Zr substituting for Al at the Σ3 (111)[1-10] symmetric tilt grain boundary in IrAl with the CsCl structure, segregation site: most compressed Al, boundary area per solute atom = 0.62 nm² by r2SCAN (remark: not checked against measurements) => segregation energy from a substitutional site in bulk IrAl (negative if bound) -1.31 eV